DFT results

When Cu₂NiPtSc₂Sn₂ (P4̄m2) is calculated with LDA (remark: doubtful: it includes the strain energy of another functional's geometry), the mixing enthalpy with respect to F4̄3m ScPtCuSn and F4̄3m ScNiCuSn is 2.599 meV/atom.